Simulation summary

Within TASK on r2SCAN geometries, rhombohedral InGaZnO$_{4}$ (R3m) with B substituting for 11.1% of the Ga (1.4×10²¹ dopants per cm³) (Ga/Zn layer-ordered crystal, periodic neutral dopants on C$_{s}$ sites, pristine r2SCAN cell, no SOC) (remark: not checked against measurements; another form is close in energy, and other methods may prefer it) is found to have a free carriers per dopant in the host bands of 0.00.
GaN (P63mc) with F on 6.25% of the N sites (2.7×10²¹ cm⁻³) (periodic array of neutral dopants, at the undoped r2SCAN lattice, site symmetry m, no spin-orbit coupling) was studied in HSE06 on r2SCAN geometries (remark: not checked against measurements; another form is close in energy, and other methods may prefer it; one dopant per cell can't show mixed charge states), where its free carriers per dopant in the host bands equals 0.00.
rhombohedral InGaZnO$_{4}$ (R3m) with P substituting for 11.1% of the In (1.4×10²¹ dopants per cm³) (Ga/Zn layer-ordered crystal, periodic neutral dopants on C$_{s}$ sites, pristine r2SCAN cell, no SOC) was studied in r²SCAN (remark: not checked against measurements; another form is close in energy, and other methods may prefer it; one dopant per cell can't show mixed charge states), where its free carriers per dopant in the host bands equals 0.00.
Within LAK on r2SCAN geometries, InAlP$_{2}$ in space group P-4m2 doped to 3.4×10²⁰ cm⁻³ with O on the P sublattice (1.56% of sites) (chemically ordered alloy, periodic neutral impurities, r2SCAN lattice of the undoped host, spin-orbit coupling neglected) (remark: not checked against measurements; one dopant per cell can't show mixed charge states) is found to have a free carriers per dopant in the host bands of 0.00.
2H-WSe$_{2}$ (P63/mmc) with a substitutional Sn_W density of 6.7×10²⁰ cm⁻³ (4.17% of the W sublattice) (bulk layered crystal, neutral dopants (q = 0) in a periodic array, cell vectors fixed at the undoped r2SCAN+rVV10 lattice, site symmetry -6m2, no spin-orbit interaction) was studied in LAK on r2SCAN+rVV10 geometries (remark: not checked against measurements; another form is close in energy, and other methods may prefer it; one dopant per cell can't show mixed charge states), where its free carriers per dopant in the host bands equals 0.00.
Within HSE06 on r2SCAN geometries, Pmc21 MgZnO$_{2}$ doped with 2.6×10^21 cm^-3 Hf on Mg sites (12.5% substitution) (long-range-ordered alloy, q = 0 dopant with periodic images, r2SCAN lattice of the undoped host, site point group m, no SOC) (remark: not checked against measurements; the host is distorted throughout the cell; one dopant per cell can't show mixed charge states) is found to have a free carriers per dopant in the host bands of 0.00.
heavily Ti-doped Si$_{3}$Ge (P-4m2) with 6.25% substitution on the Ge sublattice (7.5×10²⁰ cm⁻³) (chemically ordered alloy, periodic neutral impurities, r2SCAN lattice of the undoped host, spin-orbit coupling neglected) was studied in TASK on r2SCAN geometries (remark: not checked against measurements), where its free carriers per dopant in the host bands equals 0.00.
Within TASK on r2SCAN geometries, Pb-doped ZnO (P63mc, 6.25% of Zn sites substituted, 2.6×10²¹ cm⁻³) (neutral dopants in a periodic supercell, undoped r2SCAN lattice parameters, without SOC) (remark: not checked against measurements; one dopant per cell can't show mixed charge states) is found to have a free carriers per dopant in the host bands of 0.00.
lead-doped 3C-SiC (F-43m) with [Pb_Si] = 7.6×10²⁰ cm⁻³ (1.56% of that sublattice) (neutral dopants in a periodic supercell, undoped r2SCAN lattice parameters, without SOC) was studied in TASK on r2SCAN geometries (remark: not checked against measurements), where its free carriers per dopant in the host bands equals 0.00.
InAs (F-43m) with Al on 1.56% of the In sites (2.8×10²⁰ cm⁻³) (periodic array of neutral dopants, at the undoped r2SCAN+rVV10 lattice, no spin-orbit coupling) was studied in LAK on r2SCAN geometries (remark: not checked against measurements), where its free carriers per dopant in the host bands equals 0.00.
Within r²SCAN, Bi-doped AlN (P63mc, 2.78% of N sites substituted, 1.3×10²¹ cm⁻³) (neutral dopants in a periodic supercell, undoped r2SCAN lattice parameters, without SOC) (remark: not checked against measurements) is found to have a free carriers per dopant in the host bands of 0.00.
Ce-doped anatase TiO$_{2}$ (I41/amd) with 6.25% of the Ti sites substituted (1.8×10²¹ cm⁻³) (neutral dopants in a periodic supercell, undoped r2SCAN lattice parameters, without SOC) was studied in r²SCAN (remark: not checked against measurements), where its free carriers per dopant in the host bands equals 0.00.
hexagonal SiC (4H, P6₃mc) containing 3.8×10²⁰ Bi atoms/cm³ in place of 0.781% of the Si atoms (charge-neutral periodic doping, quasicubic site bonded to 4 carbon atoms, cell fixed to the undoped r2SCAN lattice, dopant site symmetry 3m, no spin-orbit interaction) was studied in TASK on r2SCAN geometries (remark: not checked against measurements; another form is close in energy, and other methods may prefer it; one dopant per cell can't show mixed charge states), where its free carriers per dopant in the host bands equals 0.00.
Within HSE06 on r2SCAN geometries, AlN (P63mc) with Sn on 2.78% of the Al sites (1.3×10²¹ cm⁻³) (periodic array of neutral dopants, at the undoped r2SCAN lattice, no spin-orbit coupling) (remark: not checked against measurements; one dopant per cell can't show mixed charge states) is found to have a free carriers per dopant in the host bands of 0.00.
Within TASK on r2SCAN geometries, Ge-doped ZnO (P63mc, 6.25% of Zn sites substituted, 2.6×10²¹ cm⁻³) (periodic charge-neutral dopants, lattice of the undoped crystal from r2SCAN, site point group m, no spin-orbit coupling) (remark: not checked against measurements; one dopant per cell can't show mixed charge states) is found to have a free carriers per dopant in the host bands of 0.00.
Ge_Ti-doped TiO$_{2}$ anatase (I41/amd) at 3.12% Ti-site occupancy (9.1×10^20 cm^-3) (neutral dopants in a periodic supercell, undoped r2SCAN lattice parameters, without SOC) was studied in r²SCAN (remark: not checked against measurements), where its free carriers per dopant in the host bands equals 0.00.
InAlP$_{2}$ (P-4m2) containing 1.4×10²¹ C atoms/cm³ in place of 12.5% of the In atoms (long-range-ordered alloy, q = 0 dopant with periodic images, r2SCAN lattice of the undoped host, site point group m, no SOC) was studied in TASK on r2SCAN geometries (remark: not checked against measurements; another form is close in energy, and other methods may prefer it; one dopant per cell can't show mixed charge states), where its free carriers per dopant in the host bands equals 0.00.
Within HSE06 on r2SCAN geometries, hexagonal SiC (4H, P6₃mc) containing 7.6×10²⁰ Mg atoms/cm³ in place of 1.56% of the Si atoms (charge-neutral periodic doping, quasicubic site bonded to 4 carbon atoms, cell fixed to the undoped r2SCAN lattice, dopant site symmetry 3m, no spin-orbit interaction) (remark: not checked against measurements; another form is close in energy, and other methods may prefer it; one dopant per cell can't show mixed charge states) is found to have a free carriers per dopant in the host bands of 0.00.
Within r2SCAN on r2SCAN+rVV10 geometries, 2H-MoS$_{2}$ (P63/mmc) with a substitutional Te_S density of 3.7×10²⁰ cm⁻³ (1% of the S sublattice) (layered bulk, neutral dopants in a periodic supercell, undoped r2SCAN+rVV10 lattice parameters, without SOC) (remark: not checked against measurements) is found to have a free carriers per dopant in the host bands of 0.00.
3.0×10²¹ cm⁻³ Se-doped SiC (polytype 4H, P63mc, C-site dopant fraction 6.25%) (periodic neutral impurity centers of 3m symmetry, hexagonal site with a first shell of 4 Si, pristine r2SCAN lattice vectors, non-SOC calculation) was studied in HSE06 on r2SCAN geometries (remark: not checked against measurements; the structure may be peculiar to so small a cell; another form is close in energy, and other methods may prefer it; one dopant per cell can't show mixed charge states), where its free carriers per dopant in the host bands equals 0.00.
Ge_Ti-doped TiO$_{2}$ anatase (I41/amd) at 1.56% Ti-site occupancy (4.6×10^20 cm^-3) (neutral dopants in a periodic supercell, undoped r2SCAN lattice parameters, without SOC) was studied in LAK on r2SCAN geometries (remark: not checked against measurements), where its free carriers per dopant in the host bands equals 0.00.
Within LAK on r2SCAN geometries, heavily Sc-doped In$_{2}$O$_{3}$ (Ia-3) with 1.56% substitution on the In sublattice (4.8×10²⁰ cm⁻³) (neutral dopant in a periodic supercell, site coordinated by 6 O, undoped r2SCAN lattice parameters, site symmetry 2, without SOC) (remark: not checked against measurements; another form is close in energy, and other methods may prefer it) is found to have a free carriers per dopant in the host bands of 0.00.
2H-MoSe2 (P63/mmc) with Mn on 4.17% of the Mo sites (6.7×10²⁰ cm⁻³) (bulk layered crystal, periodic array of neutral dopants, at the undoped r2SCAN+rVV10 lattice, site symmetry mm2, no spin-orbit coupling) was studied in TASK on r2SCAN+rVV10 geometries (remark: not checked against measurements; another form is close in energy, and other methods may prefer it; one dopant per cell can't show mixed charge states), where its free carriers per dopant in the host bands equals 0.00.
InAs (F-43m) with N on 3.12% of the As sites (5.6×10²⁰ cm⁻³) (periodic array of neutral dopants, at the undoped r2SCAN+rVV10 lattice, no spin-orbit coupling) was studied in TASK on r2SCAN geometries (remark: not checked against measurements), where its free carriers per dopant in the host bands equals 0.00.